1. rock-salt AlN co-doped with 6.25 at.% Zn and 2.08 at.% W (cation basis), stress-free, one quasi-random Al44Zn3WN48 cell: r²SCAN+rVV10 effective coordination number of aluminum 5.9, average bond length of Al 2.023 Å, effective coordination number of zinc 5.9, average bond length of Zn 2.117 Å, effective coordination number of tungsten 5.8, average bond length of W 2.009 Å
2. rock-salt AlN co-doped with 25 at.% Zn and 25 at.% Ti (cation basis), stress-free, one quasi-random Al24Zn12Ti12N48 cell: r²SCAN+rVV10 effective coordination number of aluminum 5.8, average bond length of Al 2.043 Å, effective coordination number of titanium 5.7, average bond length of Ti 2.053 Å, effective coordination number of zinc 5.9, average bond length of Zn 2.155 Å
3. zinc blende Al0.67Sc0.33N doped with 16.7% La on the cation sites, stress-free, one quasi-random Al24Sc16La8N48 cell: r²SCAN+rVV10 effective coordination number of aluminum 3.9, average bond length of Al 1.930 Å, effective coordination number of scandium 3.9, average bond length of Sc 2.088 Å, effective coordination number of lanthanum 3.9, average bond length of La 2.366 Å
4. t-HfO2 (space group P42/nmc) co-doped with 3.12% Al and 3.12% Sc on cation sites plus 1.56% compensating V_O per O site, stress-free, one quasi-random Hf30AlScO63 cell: r²SCAN+rVV10 (remark: the tetragonal cell is distorted, and is tetragonal only on average) effective coordination number of aluminum 4.0, average bond length of Al 1.770 Å, effective coordination number of hafnium 6.7, average bond length of Hf 2.132 Å, effective coordination number of scandium 5.9, average bond length of Sc 2.127 Å
5. cubic zinc-blende Al0.67Sc0.33N with 4.17% of the cations substituted by Zn and 4.17% by Ti, stress-free, one quasi-random Al28Sc16Ti2Zn2N48 cell: r²SCAN+rVV10 effective coordination number of aluminum 4.0, average bond length of Al 1.911 Å, effective coordination number of scandium 4.0, average bond length of Sc 2.072 Å, effective coordination number of zinc 4.0, average bond length of Zn 2.041 Å
6. layered hexagonal (held flat) Al0.67Sc0.33N with La on 16.7% of the cation sites, clamped to the wurtzite phase's (0001) plane at +3% biaxial strain, one quasi-random Al24Sc16La8N48 cell: r²SCAN+rVV10 effective coordination number of aluminum 3.7, average bond length of Al 1.931 Å, effective coordination number of scandium 4.5, average bond length of Sc 2.124 Å, effective coordination number of lanthanum 4.5, average bond length of La 2.374 Å
7. Pca21-phase ZrO2 doped with 6.25% Al and 6.25% Sc (cation-site basis) and containing 3.12% compensating O vacancies (O-site basis), stress-free, one quasi-random Zr28Al2Sc2O62 cell: r²SCAN+rVV10 (remark: a more distorted form of the stress-free polar phase is lower) effective coordination number of aluminum 4.8, average bond length of Al 1.882 Å, effective coordination number of zirconium 6.4, average bond length of Zr 2.133 Å, effective coordination number of scandium 6.4, average bond length of Sc 2.137 Å
8. AlN in the flat-layer P6_3/mmc-type hexagonal structure (planarity imposed), with Mg on 4.17% and Ta on 2.08% of cation sites, stress-free, one quasi-random Al45Mg2TaN48 cell: r²SCAN+rVV10 effective coordination number of aluminum 4.7, average bond length of Al 1.947 Å, effective coordination number of magnesium 4.9, average bond length of Mg 2.066 Å, effective coordination number of tantalum 4.8, average bond length of Ta 1.990 Å
9. polar orthorhombic Pca2_1 phase of HfO2 with 12.5% of its cations replaced by Al clustered on neighbouring sites and 3.12% of its O sites vacant for charge compensation, stress-free, Hf28Al4O62 cell: r²SCAN+rVV10 effective coordination number of aluminum 4.9, average bond length of Al 1.876 Å, effective coordination number of hafnium 6.5, average bond length of Hf 2.119 Å, effective coordination number of oxygen 3.2, average bond length of O 2.082 Å
10. layered hexagonal (held flat) Al0.75Sc0.25N with Y on 16.7% of the cation sites, clamped to the wurtzite phase's (0001) plane at -1% biaxial strain, one quasi-random Al28Sc12Y8N48 cell: r²SCAN+rVV10 effective coordination number of aluminum 3.3, average bond length of Al 1.853 Å, effective coordination number of yttrium 4.3, average bond length of Y 2.186 Å, effective coordination number of scandium 4.2, average bond length of Sc 2.055 Å
11. AlN in the flat-layer P6_3/mmc-type hexagonal structure (planarity imposed), with Zn on 12.5% and Hf on 12.5% of cation sites, stress-free, one quasi-random Al36Zn6Hf6N48 cell: r²SCAN+rVV10 effective coordination number of aluminum 4.4, average bond length of Al 1.949 Å, effective coordination number of hafnium 4.7, average bond length of Hf 2.079 Å, effective coordination number of zinc 4.6, average bond length of Zn 2.085 Å
12. wz-AlN:Zn,Hf with 25% Zn and 25% Hf as percentages of all cation sites, stress-free, one quasi-random Al24Zn12Hf12N48 cell: r²SCAN+rVV10 effective coordination number of aluminum 3.9, average bond length of Al 1.900 Å, effective coordination number of zinc 3.8, average bond length of Zn 2.037 Å, effective coordination number of hafnium 4.0, average bond length of Hf 2.052 Å